PBEsol ΔSCF on HSE06 geometries predicts that a Hf atom (bonded to 5 O at 1.96 to 2.17 Å; 1.9 Å from the defect's centre; 1.7 Å into the monoclinic HfO2 from the interface) at an O vacancy (charge +1; spin moment 1 μB; 0.8 Å into the monoclinic HfO2 from the interface) in a stack of m-HfO2(001) on a-SiO2 (remark: atoms' shifts narrowly missed their lab check; one small model of the interface; the frozen core made Hf's shifts 21% too large in test molecules) has an initial-state part of the Hf 4f XPS chemical shift, measured from the mean line position within the monoclinic HfO2 with the defect absent of 0.49 eV and a final-state term of ΔE_B(Hf 4f) relative to the mean E_B inside defect-free monoclinic HfO2 of -0.18 eV.